(NH4)2SnP4O13 (P-1) / r²SCAN with spin–orbit coupling / valence spin splitting 0.00 meV / valence spin splitting coefficient α 0.00 eV Å / conduction spin splitting 0.00 meV / conduction spin splitting coefficient α 0.00 eV Å
BaTl₃ (Cmcm) / r2SCAN / elastic constant (C11) 41.5 GPa / elastic constant (C12) 20.8 GPa / elastic constant (C13) 24.7 GPa / elastic constant (C22) 43.2 GPa / elastic constant (C23) 23.2 GPa / elastic constant (C33) 53.9 GPa
Co₂IrSb₆ (P3̄1m) / r2SCAN / mean interband ε2 from 800 to 2500 nm 26
Ca₂NiSbO₆ (P1̄) / r²SCAN+U shifted to the HSE06 gap / refractive index at 589 nm (at 38° from a) 2.55 / refractive index at 589 nm (at 40° from b) 2.97 / refractive index at 589 nm (at 18° from c) 3.06
MgPt₇Sn₂P₂ (I4/mmm) / r2SCAN / states at Fermi level with spin-orbit coupling 0.47 per eV per atom
SrCu₂In₅ (Immm) / r2SCAN / bulk modulus 58 GPa
MgVP₂O₇ (P1̄) / HSE06 / theoretical band gap 3.54 eV
Sr₃In₃Sn₈ (Immm) / r2SCAN / absorption of a small sphere in water (400 to 700 nm) 12 μm²/μm³ / absorption of a small sphere in water (700 to 1350 nm) 3.3 μm²/μm³
C₁₀H₁₀O₂ (P1̄) / r²SCAN+rVV10 shifted to the HSE06 gap / refractive index at long wavelengths 1.89 / electronic permittivity 3.58 / refractive index at 589 nm 2.04 / birefringence at long wavelengths 0.698 / birefringence at 589 nm 0.959 / onset of direct absorption at 1 per μm 3.14 eV
La₃Rh₂In₃ (C2/m) / r2SCAN / elastic constant (C44) 33.3 GPa / elastic constant (C55) 17.4 GPa / elastic constant (C66) 42.2 GPa / elastic constant (C15) 3.3 GPa / elastic constant (C25) -2.6 GPa / elastic constant (C35) -6.1 GPa
Au₂Zn₂In (I4/mmm) / r2SCAN / absorption of a small sphere in water (400 to 700 nm) 11 μm²/μm³ / absorption of a small sphere in water (700 to 1350 nm) 2.7 μm²/μm³
TaCrRh6 (P4/mmm) / r2SCAN / volume 14.0 Å³ per atom
C28H22CuF12N8OP2 (C2) / r²SCAN+rVV10 / energy of formation -0.57 eV per atom
NaEr(SO₄)₂ (P2₁/m) / r2SCAN / electrons per atom (filled shells, Er 5d) 1.2 / band centre from the valence band top (filled shells, Er 5d) -4.18 eV / electrons per atom (filled shells, S 3p) 1.2 / band centre from the valence band top (filled shells, S 3p) -6.27 eV / electrons per atom (filled shells, O 2p) 4.9 / band centre from the valence band top (filled shells, O 2p) -2.95 eV
Ni3P2 (C2/m) / r2SCAN / states at the Fermi level 0.44 per eV per atom
SrCa₂Pd₂ (C2/c) / r2SCAN / width of hyperbolic range 0.00 eV / mean interband ε2 from 800 to 2500 nm 30
Ag₂HgSeI₂ (Cmc2₁) / r²SCAN+rVV10 / mean Bader charge (Ag) 0.34 e / mean Bader charge (Hg) 0.42 e / mean Bader charge (Se) -0.33 e / mean Bader charge (I) -0.38 e
Cs3HS2O8 (C2/m) / r2SCAN / elastic constant (C44) 12.2 GPa / elastic constant (C55) 12.6 GPa / elastic constant (C66) 12.2 GPa / elastic constant (C15) 9.4 GPa / elastic constant (C25) -3.8 GPa / elastic constant (C35) -1.0 GPa
SrHgPb (P63mc) / HSE06 / theoretical band gap with spin-orbit coupling 0.00 eV
La₃Sc₂S₇ (C2/m) / r2SCAN / states at the Fermi level per eV per atom of its element (La 5d) 0.22 / states at the Fermi level per eV per atom of its element (La 4f) 0.043 / states at the Fermi level per eV per atom of its element (Sc 3d) 0.33 / states at the Fermi level per eV per atom of its element (S 3p) 0.016
FeTaNbO₆ (P4₂nm) / r²SCAN+U / Curie Weiss temperature -5.9 K
Cs₂(O₂)F₆ (P1) / r2SCAN / hole mass (along b) 0.65 m_e
Ni₃Rh₈ (C2/m) / r2SCAN / states at the Fermi level 1.23 per eV per atom
SrCa2Ag6 (P6/mmm) / r2SCAN / interband ε2 (0.5 eV) 35 / interband ε2 (0.75 eV) 8.6 / interband ε2 (1 eV) 7.3 / interband ε2 (1.25 eV) 21 / interband ε2 (1.5 eV) 17 / interband ε2 (2 eV) 10
RbAlMo₂O₈ (rubidium aluminum molybdate) (P3̄m1) / r2SCAN / electrons per atom (filled shells, O 2p) 4.8 / band centre from the valence band top (filled shells, O 2p) -2.05 eV
La₄As₂O₄S₅ (P1) / r2SCAN / nearest neighbours (As–S) 2.22 Å / nearest neighbours (La–O) 2.36 Å
Pd₂V₂O₇ (C2/c) / r2SCAN / electron density of states mass 2.2 m_e / effective density of conduction states at 300 K 8.1e+19 per cm³ / distance to the next conduction band 0.15 eV / hole mass 3.7 m_e / hole density of states mass 6.0 m_e / effective density of valence states at 300 K 3.7e+20 per cm³
FeNi₂ (C2/m) / r2SCAN / electrons per atom (filled shells, Fe 3d) 6.7 / band centre from the Fermi level (filled shells, Fe 3d) -3.28 eV / electrons per atom (filled shells, Ni 3d) 8.8 / band centre from the Fermi level (filled shells, Ni 3d) -2.38 eV
Ba6BiSe4 (Cmcm) / r²SCAN+rVV10 / magnetisation 0.026 T / spin polarisation at Fermi level 43 %
Ir3Zn (C2/m) / r2SCAN / plasma frequency 5.45 eV / rms Fermi velocity 4.82 ×10⁵ m/s / resistivity times mean free path 9.02 ×10⁻¹⁶ Ω m² / lowest plasma frequency 3.37 eV / highest plasma frequency 6.93 eV / resistivity times mean free path along best axis 5.70 ×10⁻¹⁶ Ω m²
GdInSe₂ (R3̄m) / HSE06 / theoretical band gap 1.15 eV
La₂Zn₆Ga₃ (P6̄2m) / r2SCAN / elastic constant (C11) 122 GPa / elastic constant (C12) 54.3 GPa / elastic constant (C13) 52.8 GPa / elastic constant (C33) 104 GPa / elastic constant (C44) 36.2 GPa